First-principles data

| crystal | space group | case | functional | result |
|---|---|---|---|---|
| monoclinic Ru$_{3}$CoAgAl$_{5}$ | Cm | Pd$_\text{Ru}$ (next to 1 Ag, 7 Al, 2 Co and 4 Ru), 1 in 9 | r²SCAN | density of states N(E) averaged over approximately E$_{F}$ ± 0.4 eV 0.395 states/eV per atom; electron spin polarization in an energy window around E$_{F}$ -17.32 %; total magnetic moment per cell 7.165 μB; max. atomic spin moment m$_{s}$ 2.037 μB |
| hexagonal La$_{2}$Ni$_{2}$GeSi | P$\bar{6}$m2 | v$_\text{Ge}$ (q = 0), 24-atom cell | GGA-PBEsol | density of states N(E) averaged over approximately E$_{F}$ ± 0.4 eV 0.913 states/eV per atom |
| rhombohedral Pt$_{3}$Sn$_{4}$ | R$\bar{3}$m | Pb$_\text{Sn}$ (7-fold site), 25% Pb | r²SCAN | density of states N(E) averaged over approximately E$_{F}$ ± 0.4 eV 0.331 states/eV per atom |
| tetragonal CaPt$_{2}$ZnSi | P4/nmm | Pt$_\text{Si}$ (q = 0), 30-atom cell | SOGGA | density of states N(E) averaged over approximately E$_{F}$ ± 0.4 eV 0.433 states/eV per atom |